DFT results

crystal	symmetry	theory	result
HfSiW	Pnma	PET-OMAD-S (machine-learned potential)	atomic volume 16 Å3/atom
SrCd2PtPb	I4mm	r2SCAN+SOC	density of states within about 0.2 eV of the Fermi energy 0.519 states/eV per atom